Simulation summary

We ran HSE06 on KBiScOsO₆ in #4 and found that its ΔE_f is -1.84 eV per atom. We ran r2SCAN on Rb₃Mg₄Ga₄NOF₂₄ in #8 and found that its magnetic moment is 0.00 μB per atom. We ran r2SCAN+rVV10 on the (101) surface of VBi3 in Pnma and found that its E_vac − E_F is 4.42 eV. When BaZnTi₂N₄ in #51 is calculated with r2SCAN, the computed E_g is 0.68 eV. When MnGaVO₄(AsO₄) in #1 is calculated with HSE06, the volume is 16.6 Å³/atom. When VO₂F in #12 is calculated with r2SCANh, the computed smallest direct gap is 2.96 eV, the density is 3.79 g/cm³ and the formation energy with respect to competing phases is 50 meV per atom. When a (010)-oriented surface of Rb₃Cu₂O₅ in #63 is calculated with r2SCAN, the specific surface energy is 0.14 J/m². We ran r2SCAN+rVV10 on Bi₂S₆O₂₁ in #2 and found that its magnetic moment is 0.00 μB per atom. When PbTiO₄ in #13 is calculated with r2SCAN+rVV10, the ΔE_f is -2.20 eV per atom. When B₂₄As₃P in #160 is calculated with r2SCAN+rVV10, the volume is 9.1 Å³/atom. We ran r2SCAN on a (0001)-oriented surface of Co₂Fe₄O₉ in #165 and found that its specific surface energy is 1.03 J/m². We ran r2SCAN+rVV10 on the (210) surface of half-Heusler LiMgBi in F-43m and found that its specific surface energy is 0.73 J/m². We ran r2SCAN on Ba₂CrMn₂P₂O₂ in #139 and found that its max. atomic moment is 3.74 μ_B, its μ_0M is 0.00 T and its FM stabilisation energy against the most favourable competing order is -440 meV per magnetic atom. When In₂SbTe₅ in #12 is calculated with r2SCAN+rVV10, the volume is 34.9 Å³/atom. When SrNb in #164 is calculated with r2SCAN, the ΔE_f is 0.04 eV per atom. We ran r2SCAN+U on InVO₃ in #24 (remark: the magnetic order is undecided) and found that its magnetic moment is 0.40 μB per atom.